α-cristobalite SiO2(101) with 4.9 single silanols per nm², O atom (in a molecule with no bond to the surface; bonded to P; accepting 2 H bonds from O) of intact adsorbed BuPO3H2, coverage 0.61 per nm²; HSE06 ΔSCF on r²SCAN+rVV10 geometries (remark: its lab check passed, but had no case like this); O 1s core-electron binding energy (CEBE) from the adsorbate-free substrate's vacuum level on a scale anchored to one measured line: 536.88 eV; O 1s BE shift from the substrate signal: -1.07 eV
bare α-Al2O3(0001), O atom (bonded to C and Ti, and to Al of the surface; one of 3 alike) of intact adsorbed Ti(OiPr)4, coverage 0.73 per nm²; PBEsol ΔSCF on r²SCAN+rVV10 geometries (remark: its lab check passed, but had no case like this); O 1s core-electron binding energy (CEBE) from the adsorbate-free substrate's vacuum level on a scale anchored to one measured line: 537.02 eV; O 1s BE shift from the substrate signal: 1.56 eV
hydroxylated monoclinic HfO2(-111), with 2.3 terminal OH and 2.3 bridging OH per nm², surface O atom (bonded to 2 Hf, and to Ru of the adsorbate; 0.7 Å below the adsorbate-free surface's top heavy atom) beside the adsorbed product of the step O-H* + RuCp2 → O-Ru(C5H5)* + CpH, coverage 0.76 per nm²; HSE06 ΔSCF on r²SCAN+rVV10 geometries (remark: its lab check passed, but had no case like this; the product may have lower forms); O 1s core-electron binding energy (CEBE) from the adsorbate-free substrate's vacuum level on a scale anchored to one measured line: 534.80 eV; O 1s BE shift from the substrate signal: -0.39 eV